Calculated properties

Q: What does rev-vdW-DF2+SOC give for a (0001) film of FeCo4 (about 8 Å thick ({111} on the underlying cubic axes))?
A: The workfunction is 4.61 eV.

Task: estimate the PBEsol result for the (101) facet of NbSiSb (space group P4/nmm) (13.3 Å slab).
Answer: workfunction 4.76 eV

Q: What does BEEF-vdW give for substitutional Te on the Se site (2-fold site) in a sheet of WSnS2Se2 (12.5% Te-doped) (remark: doubtful)?
A: The workfunction is 5.94 eV.

Q: What does v2-sregTM give for a thin film exposing the (101) face of Ta2Al (around 10 angstroms thick, outermost aluminum swapped out for gallium)?
A: The workfunction is 4.18 eV.

Q: What does MS-B86bl give for a thin film exposing the (10-10) face of Sr6Pt2Pd (≈13-Å-thick layer with the outermost Pt substituted by Au, indices in the ordered crystal's lattice basis)?
A: The workfunction is 2.57 eV.

Task: estimate the r2SCAN result for the (101) surface of Y3Rh2Ag (space group P4/mmm) (9.7 Å film).
Answer: workfunction 3.31 eV

Q: What does r2SCAN+D4 give for the (010) facet of Sr4Ca3Au2 (space group C2/m) (6.2 Å slab)?
A: The workfunction is 2.67 eV.

Q: What does LDA give for the (110) facet of L21 Ni2CuSb (10.4 Å slab)?
A: The workfunction is 4.91 eV.

Q: What does LDA give for the (10-11) facet of Co2PtNi2 (space group R-3m) (6.7 Å slab)?
A: The workfunction is 5.01 eV.

Q: What does r2SCAN give for the (11-20) facet of Y2SbTe (space group R-3m) (8.6 Å slab)?
A: The workfunction is 3.37 eV.

Q: What does PBEsol give for the (100) facet of YCo2Ge2 (space group I4/mmm) (7.8 Å slab)?
A: The workfunction is 4.31 eV.

Q: What does HSE06 give for the (110) surface of ZrPdAg (space group I4mm) (12.3 Å film)?
A: The workfunction is 4.22 eV.

Q: What does r2SCAN give for the (100) surface of Sr2Pd (space group I4/mcm) (14.9 Å film)?
A: The workfunction is 2.40 eV.

Q: What does SOGGA give for a neutral Te-site vacancy (next to 3 Hf) in a sheet of Hf2TiTe6 (27-atom supercell)?
A: The workfunction is 4.63 eV.

Task: estimate the PBEsol result for the (001) facet of Ti4Pd4Zn (space group I4/mmm) (3.8 Å slab).
Answer: workfunction 4.00 eV

Task: estimate the r2SCAN result for the (100) facet of BeAg2SnSe4 (space group I-4) (11.8 Å slab) (remark: doubtful: the k-mesh, or the interpolation on it, may be too coarse).
Answer: workfunction 5.52 eV